Calculations on Ru4NiPd3Si4 (#121) with r²SCAN (remark: doubtful; without LO-TO splitting) yield a highest zone-center phonon of 452 cm-1.
Calculations on Cr3N (P6322) (-3% biaxial strain in the (0001) plane) with HSE06 yield a density of states within about 0.2 eV of the Fermi level of 0.577 states/eV per atom, an energy relative to the unstrained cell of 30.67 meV/atom and a mean in-plane stress, positive in tension of -17.68 GPa.
With HSE06, we obtain for ordered MgTe0.25Se0.75 (#221) (+2% equibiaxial strain in (111), other strain components zero) a calculated band gap of 1.8 eV.
With r²SCAN, we obtain for CrNi3 (#221) (lattice parameters set to CrIr3 values) (remark: doubtful: the cells may be in different spin or electronic states, so their differences needn't come from the stated change; without LO-TO splitting) a highest zone-center phonon of 190 cm-1.
Calculations on SrH2 (#225) with r²SCAN yield a lattice constant a of 5.860 Å, a density of 2.958 g/cm³, a mean distance to the nearest neighbour of 2.538 Å and a mean distance from H to its 4 nearest neighbours of 2.538 Å. In the lab, SrH2 (distorted PbCl2 type, Pnma) shows a density of 3.27 g/cm³.
With rev-vdW-DF2, we obtain for SrZrPd2 (#123) (-1.5% isotropic strain within the (001) plane) a volume of 22 Å³/atom.
Calculations on Hf5Pt3 (P-4m2) (+2% uniaxial strain along [001]) with PET-MAD-S 1.6 (machine-learned potential) yield a lowest optical phonon at the zone centre (negative if imaginary) of 55.12 cm⁻¹.
Calculations on AgZn2GaSe4 (#121) (+1.2% [110] uniaxial strain) with r²SCAN (remark: without LO-TO splitting) yield a highest zone-center phonon of 248 cm-1.